Simulation summary

| compound | space group | case | method | remark | result |
|---|---|---|---|---|---|
| a-InZnO (In:Zn = 1:5) | - | O atom (bonded to 1 In and 3 Zn; 2.95 Å from the defect) at an O vacancy holding two H (charge +2; as one H on metal and a hydroxyl; the missing O was bonded to 1 In and 3 Zn; nearest metals Zn at 1.9 Å, Zn at 2.2 Å, In at 2.3 Å, Zn at 2.8 Å and Zn at 3.1 Å) | HSE06 on r²SCAN geometries | such values missed their lab check; a learned potential made the glass | ¹⁷O quadrupolar coupling constant C_Q -3.66 MHz |
| oxygen vacancy in low-density amorphous InGaZnO4 (5.24 g/cm³) | - | averaged over 4 O sites, each coordinated by 1 In, 1 Ga and 1 Zn | DFT-HSE06 | a learned potential made the glass; not checked against measurements; the RPA puts such levels lower in energy | (+2/0) CTL below the CBM 0.60 eV; energy of the conduction band minimum relative to the (+2/0) transition level, after any downhill hop at each charge 0.24 eV; ε(+2/0) referenced downward from E_CBM, both charge states constrained to one site 0.60 eV |
| Al impurity at the bcc-Mo Σ11(113)[1-10] STGB | - | solute on the most highly compressed Mo site, 0.99 nm² of boundary per solute atom | DFT-r2SCAN | this method missed its lab check | segregation energy from substitutional solution in bulk molybdenum (negative when the solute is bound) -0.47 eV |
| α-Al2O3 | R-3c, no. 167 | vacancy–C complex (V_O–C_O), charge +1, spin 1/2, about C1 symmetry, nucleus: O with 4 Al at 1.86 to 1.99 Å, 2.67 Å from the atom with the most spin | r²SCAN on HSE06 geometries | - | ¹⁷O quadrupolar coupling constant C_Q 2.09 MHz; local spin population from Voronoi analysis 0.036 electrons |
| the aqueous cleavage of the Si-H bond of Si(SiH3)(OH)2-H (a cluster model of silicon) by OH⁻ | - | 3 further explicit waters, etchant at 1 mol/L, associative path | LC-ωPBE-D3(BJ)/SMD//B3LYP-D4 | this method missed its lab check | ΔG of the product complex vs. separated reactants (25 °C) -93.0 kJ/mol |
| S substituting for Mo at the tetragonal MoSi2(110)/N-terminated TiN(111) coincidence interface | - | areal solute density 1/0.71 nm⁻², commensurate 4:9 surface cells, θ = 0.1°, ε(TiN) = 0.9%, 0.6% | DFT-r2SCAN | not checked against measurements; an idealized interface, with no sites tried inside the TiN; the fracture surfaces are metastable; a lower, rearranged form isn't counted | E_seg^FS, substitutional solute from bulk MoSi2 to the MoSi2 fracture surface (negative = bound) -8.35 eV |
| amorphous In-Ga-Zn-O (In:Ga:Zn = 3:1:1) | - | O atom (bonded to 3 In and 1 Ga; to 3 In and 1 Zn without the defect; 2.04 Å from the defect) at an O vacancy holding one H (charge +1; as H on metal; the missing O was bonded to 2 In and 1 Ga; nearest metals Ga at 1.6 Å, In at 2.2 Å, In at 2.6 Å, In at 3.2 Å and In at 3.6 Å) | DFT-r2SCAN | such values missed their lab check; a learned potential made the glass | ¹⁷O quadrupolar coupling constant C_Q -3.52 MHz; asymmetry parameter η of the electric field gradient tensor 0.66 |
| YCuP2 | P4/nmm, no. 129 | after r2SCAN structural relaxation | LAK + Boltzmann transport with a constant mean free path | not checked against measurements | transverse ordinary magnetoresistance Δρ/ρ_0 (three-axis mean, B × mean free path = 100 T·nm) 0.70 %; transverse ordinary magnetoresistance Δρ/ρ_0 (three-axis mean, B × mean free path = 1000 T·nm) 40 %; orbital Δρ/ρ (B ∥ I, three-axis average, Bℓ = 100 T nm) 0.098 %; orbital Δρ/ρ (B ∥ I, three-axis average, Bℓ = 1000 T nm) 1.6 % |
| clean (100) facet of MgO | - | etch step *OH + *OH → *O + H2O(g) (H2O forming from OH and a neighbouring OH; once the site has reacted with 2 HBr), 1.41 nm² surface cell | rev-vdW-DF2//r²SCAN+rVV10 | not checked against measurements; a higher saddle may lie on the way; the initial surface may have a lower form; the saddle covers only a later part of the step; the saddle covers only part of the step | backward barrier from the surface-bound products 0.81 eV |
| elementary step *HCN → *CN + *H on the Ni/Si-terminated (010) facet of NiSi in the cell setting with b < a < c | - | - | harmonic transition-state theory on RPBE//rev-vdW-DF2 | the surface itself rearranges | base-10 logarithm of the forward reaction rate constant in s⁻¹ at 200 °C 2.1; base-10 logarithm of the forward reaction rate constant in s⁻¹ at 300 °C 4.1; base-10 logarithm of the forward reaction rate constant in s⁻¹ at 400 °C 5.5; lg(k_rev/s⁻¹) at 300 °C, site-normalised, unit coverages 5.6; log10 of the reactive uptake coefficient per gas-surface collision at T = 300 °C -2.8 |
| interstitial H near the interface of amorphous SiO2 on amorphous InGaZnO4 (model 2) | - | 1.5 Å into the amorphous SiO2 from interface 1, bonded to 1 O at charge +1, bonded to 1 O at charge -1, Fermi level at the VBM of amorphous InGaZnO4, against H2 molecules | HISS | one site in one model; the H stays a proton, with its electrons on the stack's own atoms; not checked against measurements | formation energy (q = 0) 1.07 eV |
| layer of adsorbed CN on N-terminated ε-TaN(10-11) | - | surface cell area 1.12 nm² | RPBE//rev-vdW-DF2 | not checked against measurements; at best metastable in rev-vdW-DF2; a forced packing, past saturation; lies above a mixture of thinner and denser layers in rev-vdW-DF2 | adlayer formation energy per adsorbate at 11.6 nm⁻², from CH4(g), NH3(g) and H2(g) 3.28 eV |